harmonic transition-state theory on RPBE//rev-vdW-DF2 predicts that the HCHO* → HCO* + H* step on the (0001) facet of Ru precovered with 1.3 DMBD per nm² (1.59 nm² cell, dmbd: 2,3-dimethylbutadiene) (remark: an adsorbed state may be short-lived) has a log10 of the backward rate constant in s⁻¹ (300 °C, per site at unit coverages) of 8.0. harmonic transition-state theory on r²SCAN+rVV10//rev-vdW-DF2 predicts that the reaction NH3* → NH2* + H* on Ir(111) precovered with 1.9 (Cp) per nm² (1.61 nm² cell) (remark: the same calculation in rev-vdW-DF2 missed its lab check on clean surfaces' barriers; the layer rearranges into a lower form than its reference; the layer has a lower arrangement that the search missed) has a log10 of the backward rate constant in s⁻¹ (300 °C, per site at unit coverages) of 5.1. harmonic transition-state theory on rev-vdW-DF2 predicts that the reaction H2O* → OH* + H* on Rh(211) precovered with 1.7 hfac per nm² (1.78 nm² cell, hfac: hexafluoroacetylacetonate) (remark: this method missed its lab check on clean surfaces' barriers; the layer has a lower arrangement that the search missed; counts from the reactant's rearranged layer; the search may have missed a lower arrangement of the layer) has a log10 of the backward rate constant in s⁻¹ (300 °C, per site at unit coverages) of 3.2.